Calculated properties

## Be3Rh2I12 in #177
r²SCAN results
cell volume per atom: 54.3 A^3/atom

## Zr3NiSi3 in #63
r²SCAN results
cell volume per atom: 16.4 A^3/atom

## Ta3Co2Si in #227
r²SCAN results
cell volume per atom: 14.2 A^3/atom

## Ba2MgO3 in #15
r2SCAN+rVV10 results
cell volume per atom: 17.4 A^3/atom